With r²SCAN, we obtain for Ce<sub>3</sub>Cm<sub>5</sub>N<sub>8</sub> (R-3m, No. 166) a net magnetic moment of 0.00 μB per formula unit.